We ran r²SCAN on InFeF6 (#2) (-1% uniaxial strain parallel to [11-20]) and found that its net magnetic moment is 0.00 μB per atom.